First-principles data

Calculations on a HfN2Ti(100) slab (C2/m, #12) (13.9 Å film) with LDA yield a workfunction of 3.23 eV.

Measurements on undoped AgInSe2 (I-42d) find a band gap of 1.23 eV (approximate value). Calculations on a W_In center in chalcopyrite silver indium diselenide (I-42d, #122) (1 in 8) with LC-ωPBE (remark: doubtful) yield a calculated widest DOS gap near the Fermi level E_F of 4.868 eV, a cell spin magnetic moment of 1 μ_B and a largest atomic spin magnetic moment of 0.697 μ_B.

With HSE06, we obtain for a MoTa3(001) slab (Pmma, #51) (9.2 Å film) an electronic DOS in a window of about ±0.2 eV centered on the Fermi energy of 0.781 states/eV per atom.

Calculations on a Pb_In center in InIr4Ti3 (P4/mmm, #123) (1 in 4) with MS-PBEl (remark: doubtful: it includes the strain energy of another functional's geometry) yield a ΔE_sub of 1.37 eV.

Calculations on Al2B4N3P3 (C222) with HSE06 yield a calculated widest DOS gap near the Fermi level E_F of 1.038 eV and a calculated HOMO-LUMO gap of 1.038 eV.

Calculations on an Al_Sn center in AsAuSn (P3m1, #156) (1 in 9) with PBEsol (remark: doubtful) yield a ΔE_sub of -0.01 eV.

Calculations on a sheet of GaCl (C2/m) (2 layers) with r2SCAN+D4 yield a cleavage energy of 0.19 J/m2.

With PET-MAD-S 1.6 (machine-learned potential), we obtain for Ag3In2Sn2 (C2/m, #12) a frequency of the lowest Γ-point optical mode (negative values denote imaginary frequencies) of 43.06 cm-1.

With PBEsol, we obtain for a film with its surfaces parallel to the (0001) planes of Rh3Ta (about 11 Å thick, with Cu for the outermost Rh) an electronic DOS in a window of about ±0.2 eV centered on the Fermi energy of 0.542 states/eV per atom.

Calculations on a P_O center in Ba2Na2O2S4U (P-1, #2) (1 in 6) with PBEsol yield a ΔE_sub of 5.98 eV.

Calculations on Ba3Mg2Zn (P4/mmm, #123) with PBEsol yield an E_f of -0.09 eV per atom.

With r²SCAN, we obtain for Al4Ni2RhRu (P4/mmm, #123) an electronic DOS in a window of about ±0.4 eV centered on the Fermi energy of 0.422 states/eV per atom.

With HSE06, we obtain for a Ta_Sr center (17-fold site) in Sr3Zn11 (Immm, #71) (11.1% Ta) an electronic DOS in a window of about ±0.4 eV centered on the Fermi energy of 0.348 states/eV per atom.

Calculations on a neutral V_O center (3-fold site) in CuLi2NiO4 (P2/m, #10) (32-atom cell, from the pure elements) with PBEsol yield a formation energy of 2.21 eV.

Calculations on a neutral V_In center (site 2 of 2) in Al2GaInN4 (P3m1, #156) (48-atom cell) with r²SCAN yield a calculated widest DOS gap near the Fermi level E_F of 0.457 eV and a calculated HOMO-LUMO gap of 0.000 eV.

Calculations on a neutral S_Hg center in mercuric sulfide (P42/mnm, #136) (32-atom cell) with r²SCAN yield a mean outward displacement of first-shell atoms from the defect site of 0.075 angstrom and a maximum change in position of a host atom of 0.441 angstrom.